- m-zirconium oxide, Zr-site Sc complexed with Zr-site La (Sc_Zr–La_Zr), charge -1, spin 1/2, about C1 symmetry, nucleus: Zr with 7 O at 2.03 to 2.35 Å, 3.84 Å from the atom with the most spin: r2SCAN on HSE06 geometries (remark: this charge is never the stable one) CQ(⁹¹Zr) -24.5 MHz, atomic spin population (Voronoi partitioning) 0.002 electrons
- HfZrO4 (space group Pc), Ag on Hf's site, polar orthorhombic phase, Hf and Zr in alternate (001) planes, charge 0, spin 1/2, about C1 symmetry, nucleus: Zr with 7 O at 2.09 to 2.26 Å, 2.09 Å from the atom with the most spin: DD-PBE0 on HSE06 geometries (remark: not checked against measurements) CQ(⁹¹Zr) -34.0 MHz
- zirconium orthosilicate (space group I4_1/amd), vacant Zr site complexed with Si-site P (Va_Zr–P_Si), charge 0, spin 1/2, about C1 symmetry, nucleus: Zr with 8 O at 2.12 to 2.28 Å, 4.22 Å from the atom with the most spin: PBEsol on HSE06 geometries (remark: this charge is never the stable one) CQ(⁹¹Zr) 13.5 MHz, atomic spin population (Voronoi partitioning) 0.000 electrons